DFT results

Calculations on the reaction HCOOH* → HCOO* + H* on Ru(0001) precovered with 4.9 C2H5 per nm² (1.02 nm² cell) with RPBE//rev-vdW-DF2 (remark: the layer has a lower arrangement that the search missed; the search may have missed a lower arrangement of the layer) yield a reverse barrier height, Eb,rev, from products at infinite separation on the surface of 1.60 eV and a ΔΔE_TS (covered − clean, each vs. gas phase) of 0.65 eV.

Calculations on the etch step COF2(g) → COF (on 1 Cu and 1 O) + F (on 2 Cu), with the surface's Cu-Cu formed, and Cu-Cu, Cu-Cu, Cu-O and Cu-O parted (COF2 breaking its C-F bond) on clean (111) surface of Cu2O (lateral cell area of 1.24 nm²) with r²SCAN+rVV10 (remark: the reference surface relaxed to a lower form; the saddle covers only a later part of the step; the surface is metastable, as it has a lower form) yield a zero-point correction to the apparent activation barrier, measured from the separated reactants of 0.01 eV.